Calculated properties

DD-r2SCAN gives a bromine-on-oxygen substitution in monoclinic HfO2 (O site surrounded by 3 Hf atoms averaging 2.08 Å away, m_tot(q = +1) = 0 μB, m_tot(q = 0) = 1 μB) (remark: the host also self-traps holes; such values missed their lab check) a photon energy of vertical emission on hole capture at charge 0, if radiative of 4.69 eV.

hybrid DFT (HSE06) gives an interstitial ruthenium atom in wurtzite GaN (μ_tot(q = +1) = 1 μB, μ_tot(q = 0) = 0 μB, q = +1 in a metastable atomic configuration) (remark: one charge is never the lowest (negative U); the spin is unsure; such energies were too low in their lab check) a vertical emission energy for recombination of a conduction band electron with the defect in charge state +1 of 0.35 eV, a vertical optical ionization energy, electron to the conduction band, initial charge state 0 of 1.38 eV, a photon energy of vertical emission on hole capture at charge 0, if radiative of 1.84 eV and a vertical valence-band-to-defect transition energy, initial charge +1 of 2.87 eV.

DD-r2SCAN gives the silicon vacancy in beta-Si3N4 (P63/m) (spin-polarized, total moment 1 μB at charge state -1 and 0 μB at charge state -2) (remark: such values missed their lab check) a vertical emission energy for recombination of a conduction band electron with the defect in charge state -1 of 3.57 eV, a vertical optical ionization energy, electron to the conduction band, initial charge state -2 of 5.59 eV, a photon energy of vertical emission on hole capture at charge -2, if radiative of 1.36 eV and a vertical valence-band-to-defect transition energy, initial charge -1 of 3.38 eV.

HISS gives a defect pair of an interstitial fluorine atom and an interstitial hydrogen atom in alpha-quartz SiO2 (μ_tot(q = +1) = 1 μB, μ_tot(q = 0) = 0 μB, q = 0 in a metastable atomic configuration) (remark: such values missed their lab check) a vertical emission energy for recombination of a conduction band electron with the defect in charge state +1 of 5.73 eV and a vertical valence-band-to-defect transition energy, initial charge +1 of 3.25 eV.